Calculated properties

Task: estimate the PBEsol result for In4AlGaP4As2 (space group C222).
Answer: mean nearest-neighbour (NN) distance of aluminum for a coordination number of 4 2.408 angstrom

Q: What does PBE give for Al8P7Sb (space group Cm)?
A: The mean nearest-neighbour (NN) distance of aluminum for a coordination number of 4 is 2.424 angstrom.

Q: What does PBE give for Ga6AlInN8 (space group Pm)?
A: The mean nearest-neighbour (NN) distance of aluminum for a coordination number of 4 is 1.935 angstrom and the mean nearest-neighbour (NN) distance of indium for a coordination number of 4 is 2.132 angstrom.

Q: What does r²SCAN give for Li4AlGa3O8 (space group P1)?
A: The mean nearest-neighbour (NN) distance of aluminum for a coordination number of 4 is 1.770 angstrom.

Q: What does PBEsol give for Al2In2AsSb3 (space group Cmm2)?
A: The mean nearest-neighbour (NN) distance of aluminum for a coordination number of 4 is 2.631 angstrom.

Task: estimate the PBEsol result for AlIn2Ga2Sb5 (space group P1).
Answer: mean nearest-neighbour (NN) distance of aluminum for a coordination number of 4 2.674 angstrom

Q: What does PBEsol give for ScIn3Al2N6 (space group Cm)?
A: The mean nearest-neighbour (NN) distance of aluminum for a coordination number of 4 is 1.953 angstrom.

Q: What does PBE give for GaAl4BAs6 (space group Cm)?
A: The mean nearest-neighbour (NN) distance of aluminum for a coordination number of 4 is 2.464 angstrom and the mean nearest-neighbour (NN) distance of boron for a coordination number of 4 is 2.223 angstrom.

Task: estimate the r²SCAN result for AlBN2 (space group Cm).
Answer: mean nearest-neighbour (NN) distance of aluminum for a coordination number of 4 1.903 angstrom

Task: estimate the PBEsol result for In4AlGaAs4Sb2 (space group C2).
Answer: mean nearest-neighbour (NN) distance of aluminum for a coordination number of 4 2.581 angstrom and mean nearest-neighbour (NN) distance of gallium for a coordination number of 4 2.581 angstrom

Q: What does PBEsol give for Al4P3As (space group Cm)?
A: The mean nearest-neighbour (NN) distance of aluminum for a coordination number of 4 is 2.391 angstrom.

Task: estimate the PBEsol result for AlIn2GaAs2Sb2 (space group Pmm2).
Answer: mean nearest-neighbour (NN) distance of aluminum for a coordination number of 4 2.585 angstrom